{"formula": "Cl + IrH(PF3)4 → HCl + Ir(PF3)4 (abstraction, gas phase)", "xc": "ωB97X-D3(BJ)", "Hirshfeld atomic charge of iridium in product 1 [e]": -0.24, "Cl-H distance (new bond, second product) [Å]": 1.28, "MBO of the newly formed Cl–H bond in product 2": 0.99, "net charge on Cl in the second product from Hirshfeld population analysis [e]": -0.13}